First-principles data

- YNi4B (P6/mmm): r2SCAN meta-GGA mass density 7.62 g cm⁻³, formation energy ΔE<sub>cp</sub> relative to the most competing phases -22 meV per atom, energy of cohesion 5.28 eV atom⁻¹, D(E<sub>F</sub>) 0.38 per eV per atom
- BiRu<sub>2</sub>O<sub>6</sub> (P-31m): r2SCAN meta-GGA mass density 7.31 g cm⁻³, formation energy ΔE<sub>cp</sub> relative to the most competing phases 28 meV per atom, energy of cohesion 4.71 eV atom⁻¹
- Rb<sub>2</sub>CN<sub>2</sub> (C2/m): r2SCAN meta-GGA mass density 3.39 g cm⁻³, formation energy ΔE<sub>cp</sub> relative to the most competing phases -283 meV per atom, energy of cohesion 4.30 eV atom⁻¹
- Pd<sub>2</sub>S<sub>3</sub> (Pmmn): optB86b-vdW mass density 4.84 g cm⁻³, formation energy ΔE<sub>cp</sub> relative to the most competing phases 72 meV per atom
- SrMg<sub>7</sub>Al<sub>8</sub>O<sub>8</sub>N<sub>8</sub> (P1), no spin: HSE06 hybrid DFT mass density 3.23 g cm⁻³
- double perovskite Sr2AlTaO6 (Fm-3m): r2SCAN meta-GGA mass density 6.74 g cm⁻³, formation energy ΔE<sub>cp</sub> relative to the most competing phases -55 meV per atom, energy of cohesion 6.59 eV atom⁻¹
- NaMgAu<sub>5</sub> (I-4m2): r2SCAN meta-GGA mass density 12.97 g cm⁻³, formation energy ΔE<sub>cp</sub> relative to the most competing phases 45 meV per atom, energy of cohesion 3.20 eV atom⁻¹, D(E<sub>F</sub>) 0.24 per eV per atom
- CaNiAl<sub>2</sub> (Cmcm): r2SCAN meta-GGA mass density 3.40 g cm⁻³, formation energy ΔE<sub>cp</sub> relative to the most competing phases -18 meV per atom, energy of cohesion 3.98 eV atom⁻¹, D(E<sub>F</sub>) 0.45 per eV per atom
- CoGeAs (P2<sub>1</sub>/c): r2SCAN meta-GGA mass density 7.58 g cm⁻³, formation energy ΔE<sub>cp</sub> relative to the most competing phases 59 meV per atom, energy of cohesion 3.92 eV atom⁻¹, D(E<sub>F</sub>) 0.31 per eV per atom
- K<sub>2</sub>Ag<sub>2</sub>SnTe<sub>4</sub> (Fmm2): r2SCAN+rVV10 mass density 5.39 g cm⁻³, formation energy ΔE<sub>cp</sub> relative to the most competing phases 1 meV per atom, energy of cohesion 3.00 eV atom⁻¹; vs measured: K2Ag2SnTe4 (tetragonal): density = 5.417 g/cm³ (single crystal, calculated from X-ray cell)
- α-Hf, no spin: r2SCAN meta-GGA mass density 13.26 g cm⁻³, energy of cohesion 6.36 eV atom⁻¹, D(E<sub>F</sub>) 0.621 per eV per atom; vs measured: Hf (P63/mmc): cohesive energy = 6.44 eV per atom (0 K); Hf (hexagonal, P63/mmc): density = 13.31 g/cm³ (298 K)
- NiSn<sub>7</sub>Ge<sub>16</sub>O<sub>48</sub> (C2): HSEsol mass density 5.07 g cm⁻³, formation energy ΔE<sub>cp</sub> relative to the most competing phases 125 meV per atom
- A7 P (R-3m): vdW-DF3-opt2 mass density 3.21 g cm⁻³, formation energy ΔE<sub>cp</sub> relative to the most competing phases 10 meV per atom, D(E<sub>F</sub>) 0.15 per eV per atom; vs measured: P (yellow (white) phosphorus, I-43m): density = 1.82 g/cm³ (293 K)
- Y<sub>6</sub>TcBi<sub>2</sub> (P-62m): r2SCAN meta-GGA mass density 6.79 g cm⁻³, formation energy ΔE<sub>cp</sub> relative to the most competing phases -41 meV per atom, energy of cohesion 4.53 eV atom⁻¹, D(E<sub>F</sub>) 0.50 per eV per atom
- CaNiIrSi<sub>2</sub> (I-4m2): r2SCAN meta-GGA mass density 7.26 g cm⁻³, formation energy ΔE<sub>cp</sub> relative to the most competing phases 22 meV per atom, energy of cohesion 5.45 eV atom⁻¹, D(E<sub>F</sub>) 0.58 per eV per atom
- IrCu2 (C2/m): r2SCAN meta-GGA mass density 14.08 g cm⁻³, formation energy ΔE<sub>cp</sub> relative to the most competing phases 46 meV per atom, energy of cohesion 4.91 eV atom⁻¹, D(E<sub>F</sub>) 0.52 per eV per atom
- Ca<sub>3</sub>SbN (Pm-3m): r2SCAN meta-GGA mass density 3.74 g cm⁻³, formation energy ΔE<sub>cp</sub> relative to the most competing phases -131 meV per atom, energy of cohesion 4.02 eV atom⁻¹
- Mg8Tl (I4/mmm): r2SCAN meta-GGA mass density 3.27 g cm⁻³, formation energy ΔE<sub>cp</sub> relative to the most competing phases 12 meV per atom, energy of cohesion 1.76 eV atom⁻¹, D(E<sub>F</sub>) 0.37 per eV per atom
- Zr<sub>2</sub>CTe (P6<sub>3</sub>/mmc): DFT-LDA mass density 7.73 g cm⁻³, formation energy ΔE<sub>cp</sub> relative to the most competing phases -58 meV per atom, D(E<sub>F</sub>) 0.21 per eV per atom
- AlPO<sub>4</sub> (P2<sub>1</sub>): DFT-LDA mass density 2.25 g cm⁻³, formation energy ΔE<sub>cp</sub> relative to the most competing phases 15 meV per atom; vs measured: AlPO4 (phase not stated): density = 2566 kg/m³ (298 K)
- HfMnFe<sub>4</sub> (F-43m): r2SCAN meta-GGA mass density 9.45 g cm⁻³, formation energy ΔE<sub>cp</sub> relative to the most competing phases 1 meV per atom, energy of cohesion 4.84 eV atom⁻¹, D(E<sub>F</sub>) 0.61 per eV per atom
- Ni<sub>3</sub>Pt<sub>7</sub> (C2/m): r2SCAN meta-GGA mass density 18.15 g cm⁻³, formation energy ΔE<sub>cp</sub> relative to the most competing phases 22 meV per atom, energy of cohesion 5.47 eV atom⁻¹, D(E<sub>F</sub>) 0.99 per eV per atom
- B2 ScMg (Pm-3m): r2SCAN meta-GGA mass density 2.47 g cm⁻³, formation energy ΔE<sub>cp</sub> relative to the most competing phases -3 meV per atom, energy of cohesion 2.91 eV atom⁻¹, D(E<sub>F</sub>) 1.01 per eV per atom
- HoCuGe (P6<sub>3</sub>mc): r2SCAN meta-GGA mass density 9.05 g cm⁻³, formation energy ΔE<sub>cp</sub> relative to the most competing phases -60 meV per atom, D(E<sub>F</sub>) 0.13 per eV per atom